DFT results

When Si: the Si(001) surface with 3 Si added, structure 158cc8 is calculated with PBEsol, the energy from the start is 0.55 eV.